When TiGe (Pnma, #62) is calculated with v2-sregTM, the average DOS within approximately ±0.2 eV of the Fermi level is 0.309 states/eV per atom.
We ran PBEsol+SOC on VTaMoRu (P4mm, #99) (remark: doubtful: it includes the strain energy of another functional's geometry) and found that its E_form is -0.25 eV/atom.